DFT results

1. SiC (#216), biaxial tension, ε$_{xx}$ = ε$_{yy}$, σ$_{zz}$ = 0, z ⊥ (111): DFT-r2SCAN (remark: not checked against measurements) ideal biaxial strength (first peak of the true stress) 47.8 GPa, engineering biaxial strain at the peak stress 20 %, ratio of the ideal strength to the biaxial modulus 0.077